Simulation summary

1. Re (P6$_3$/mmc, hexagonal), vacancy-mediated Rh diffusion, substitutional on the Re site, paired with V_Re: DFT (r2SCAN) Bader charge of Rh in the lowest-energy configuration -0.48 e, local magnetic moment on Rh in the most stable configuration 0 μB, relaxation volume Ω$_{rel}$ of the lowest-energy state -5.9 Å³, shortest Rh–Re interatomic distance in the most stable configuration 2.68 angstrom
2. a shorted capacitor of wurtzite Al0.67Sc0.33N (0001) between W(110) electrodes, 8 cation planes thick, ordered alloy with zigzag chains of the rarer cation, bcc W strained to fit the film, abrupt single-domain model, with 2/3 N added for each outermost cation at its top interface, at the top electrode: PBEsol with a finer k-mesh on r2SCAN+rVV10 geometries (remark: the same calculation in r2SCAN+rVV10 missed its lab check; an electrode reconstructed; includes any change in the interface's bonding) electron barrier with polarization pointing away from the electrode minus that with it pointing toward the electrode -0.13 eV
3. wurtzite ZnO doped with 25% Cd on the cation sites, (0001) epitaxial film, -2% biaxial strain, alloy modeled by one Zn$_{36}$Cd$_{12}$O$_{48}$ SQS, polarization reversal of 48 formula units along the lowest path found without constraints: r2SCAN+rVV10 volume per cation site at the transition state 25.38 Å³, c/a ratio at the transition state 1.703, calculated E$_{gap}$ (at the transition state) 0.7 eV
4. α-quartz SiO2(10-10) with 7.6 vicinal silanols per nm², Cl atom (bonded to Hf; 2.3 Å above the adsorbate-free surface's top heavy atom; one of 3 alike) of intact adsorbed HfCl4, coverage 0.76 per nm²: r2SCAN ΔSCF on r2SCAN+rVV10 geometries (remark: not checked against measurements) E$_B$(Cl 2p3/2) − E$_B$(Cl 2p3/2, Cl bonded to Hf in HfCl$_4$ gas) -1.17 eV, initial-state contribution to the Cl 2p3/2 core-level shift relative to Cl bonded to Hf in gas-phase HfCl$_4$ -0.44 eV, Cl 2p3/2 core-level shift minus its initial-state part, relative to Cl bonded to Hf in gas-phase HfCl$_4$ -0.73 eV
5. 2H-AlN, (B$_{\mathrm{Al}}$ + V$_{\mathrm{N}}$) complex, charge 0, spin 1/2, about Cs symmetry, nucleus: Al with 4 N at 1.88 to 1.94 Å, 3.01 Å from the atom with the most spin: hybrid DFT (HSE06) (remark: the isotropic part lacks core polarization) ²⁷Al Fermi contact coupling A$_{iso}$ 15.7 MHz, b(²⁷Al) = (A$_∥$ − A$_{iso}$)/2 0.90 MHz
6. a Ge dangling bond (backed by three Ge) near the interface of Al2O3 on Ge(001), 0.6 Å into the Ge from interface 2, the lower (001) face of Ge against Al2O3, total charge 0, reaction: among the atoms of Ge• + HCl, a step that breaks O-Al, Al-Cl, O-H and Al-Cl and forms Ge-Cl, Ge-H and Al-O: r2SCAN + harmonic transition-state theory (remark: one path at one site in one model; a more direct path may be much lower; more than one step, with one saddle converged; only H's modes are counted; no tunnelling; not checked against measurements) KIE (k$_H$/k$_D$) of the forward reaction at 125 °C 5.0, KIE (k$_H$/k$_D$) of the forward reaction at 400 °C 2.7, kinetic isotope effect on the reverse rate constant, k$_H$/k$_D$, at 125 °C 2.3, kinetic isotope effect on the reverse rate constant, k$_H$/k$_D$, at 400 °C 1.8
7. Li-doped wurtzite ZnO with 4.17% cation substitution and compensating O vacancies on 2.08% of O sites, cell and ions relaxed to zero stress, single Zn$_{46}$Li$_2$O$_{47}$ SQS cell: DFT (LDA) (remark: not checked against measurements) piezoelectrically stiffened longitudinal sound velocity along the c axis 6.37 km/s
8. silicon (100) surface in the 2×1 reconstruction with one chlorine atom bonded to each dimer atom, Ti atom (in I3Ti; bonded to 3 I, and to Cl of the surface) of reacted TiI4 (split into ClI3Ti (with Cl from the slab, with no bond to the surface) and I (on Si)), surface coverage 0.85 nm⁻²: PBEsol ΔSCF on r2SCAN+rVV10 geometries (remark: its lab check passed, but had no case like this; its calibration, in a metal, may not carry over; other products may be lower; less sure, as electrons probably drifted into a level that the hole pulls down; less sure for a transition metal in a compound) Ti 2p3/2 core-level binding energy (CLBE, from the surface's pre-adsorption vacuum level, aligned to one measured peak) 462.10 eV
9. am-Ga$_2$O$_3$, Ga atom (bonded to 4 O at 1.82 to 1.89 Å), no defects, quench #7: HSE06 on r2SCAN geometries (remark: such values missed their lab check; a learned potential made the glass) ⁷¹Ga quadrupole coupling constant (C_Q) -11.6 MHz
10. polar orthorhombic (Pca21) Hf0.25Zr0.75O2 with Mg on 6.25% of the cation sites and compensating vacancies on 3.12% of the O sites, stress-free, one quasi-random Zr23Hf7Mg2O62 cell, uniform polarization reversal with the polar and spacer layers swapping roles: r2SCAN+rVV10 mean anion displacement relative to the cations 0.491 angstrom, average dynamical charge per anion along the switching path -1.98 e
11. a bilayer of MoSiGeN4 (N-Si-N-Mo-N-Ge-N from the bottom) on MoSiGeN4 (N-Ge-N-Mo-N-Si-N from the bottom) in AbBcBbA BcCaCcB stacking, sites lettered from the bottom, anions in capitals: HSE06-D3(BJ) on r2SCAN+rVV10 geometries (remark: not checked against measurements) electrostatic potential offset between vacuum plateaus (top minus bottom) 158.8 mV
12. Mo_Zn-doped Zn$_2$SnO$_4$ (P$_{4122}$) at 12.5% site fraction, 3.1×10²¹ Mo/cm³, r2SCAN cell dimensions of the dopant-free crystal, periodic neutral dopants on 6-coordinate sites with O ligands, spin-orbit effects excluded: LAK on r2SCAN geometries (remark: not checked against measurements; the valence band edge is ill-defined) ΔE$_{VBM}$ (doped − undoped, lowest sublevel, maj. spin) -0.200 eV, majority-spin spectral weight of the lowest VBM sublevel 23 %, doping-induced energy shift of the second-lowest VBM sublevel, majority spin -0.148 eV, VBM spectral weight in the second lowest of its split levels (majority spin) 23 %, shift on doping of the third-lowest level into which the valence band edge splits, majority spin 0.032 eV, third-lowest split VB-edge level spectral weight, majority spin 25 %